We ran r2SCAN+rVV10 on Ba3ThTe7 (100) (space group Imm2) and found that its γ_surf is 0.43 J/m^2.

We ran DFT-r2SCAN on CdGaON (space group Pca2_1) and found that its lattice thermal conductivity along the a axis at room temperature from the Boltzmann transport equation with r2SCAN is 13.02 W/(m K), its κ_L along b at room temperature (r2SCAN, phonon BTE) is 12.20 W/(m K), its κ_L along c at room temperature (r2SCAN-BTE) is 16.80 W/(m K), its Λ_50 at room temperature (phonon BTE, r2SCAN) is 123.0 nm, its mean κ_lat at room temperature with no phonon–isotope scattering (r2SCAN phonon BTE) is 14.60 W/(m K) and its Γ_4ph/Γ_total of heat-carrying phonons at room temperature (r2SCAN, BTE) is 7.2 %.

When MgBe2N2 (space group I4/mcm) is calculated with DFT-HSE06, the theoretical E_g^dir is 4.29 eV.

When Nb2NiAs (11-2) (space group P2_1/m) (spin-unpolarized) is calculated with DFT-r2SCAN, the electron work function is 4.32 eV.